Computed values

2H-GaP, (10-10) facet, 13.4 Å film by PBE -> surface energy 0.64 J m⁻² [expt.: GaP (zinc-blende, F-43m): surface energy = 1.9 J/m² ((110) face)]
Al2AsGaP2 (#156), (11-20) facet, 7.8 Å film by LDA -> surface energy 0.96 J m⁻²
HfTi2 (#12), (1 1 0) facet, 8.6 Å film by PET-OMat-S (machine-learned potential) -> surface energy 1.82 J m⁻²
LaMgSi (#109), (1 1 0) facet, 6.1 Å film by PET-OMat-S (machine-learned potential) -> surface energy 0.84 J m⁻²
O3Y2 (#167), (0001) facet, 5.1 Å film by r2SCAN+rVV10 -> surface energy 1.64 J m⁻² [expt.: O3Y2 (cubic, Ia-3): mean surface energy = 1.66 J/m² (surface enthalpy)]
GaInN2 (#31), (1 0 0) facet, 8.5 Å film by PBE -> surface energy 1.23 J m⁻²
AlGaSb2 (#8), (0 1 0) facet, 8.4 Å film by MACE-MPA-0 (machine-learned potential) -> surface energy 0.30 J m⁻²
CuO4Sr2 (#139), (0 0 1) facet, 12.4 Å film by PBE -> surface energy 0.51 J m⁻²
Al2Ni (#71), (0 0 1) facet, 12.0 Å film by MEAM (force field) -> surface energy 1.12 J m⁻²
GeMoSi5W2 (#42), (0 1 0) facet, 13.6 Å film by LDA -> surface energy 2.67 J m⁻²
ilmenite NiO3Ti, (0001) facet, 18.4 Å film by PBEsol+U (remark: doubtful: it includes the strain energy of another functional's geometry) -> surface energy 2.04 J m⁻²
AlAsGa2P2 (#156), (11-20) facet, 3.9 Å film by PBEsol -> surface energy 0.68 J m⁻²
marcasite-type RuTe2, (0 1 0) facet, 12.8 Å film by PBEsol -> surface energy 1.17 J m⁻²
Co3Se4 (C2/m), (001) surface, 10.6 Å film by MACE-MPA-0 (machine-learned potential) -> surface energy 0.87 J m⁻²
Al4Ni3 (#12), (0 0 1) facet, 4.5 Å film by vdW-DF-cx -> surface energy 1.89 J m⁻²
CGeSiSn (#156), (11-20) facet, 5.6 Å film by PBE -> surface energy 0.96 J m⁻²